First-principles data

r²SCAN gives a pair made of Be substituting for Ga and Mn substituting for Ga in GaN (charge +1, Cs symmetry, local vibrational mode: the 2nd highest of 3 found about its light atoms, in a phonon gap) a fraction of the mode's kinetic energy localized on the defect's Be atom of 0.25, a fraction of the mode's kinetic energy on an N atom 1.74 Å from the defect's Be (larger fraction of 2 such atoms) of 0.24, a fraction of the mode's kinetic energy on one N atom 1.75 Å from the defect Be atom of 0.24, a kinetic energy fraction of the mode localized on a N atom near the defect of 0.03, a fraction of the mode's kinetic energy on an N atom 1.74 Å from the defect's Be (smaller fraction of 2 such atoms) of 0.02 and an angle between the c axis and the displacement of the defect Be atom of 90 °.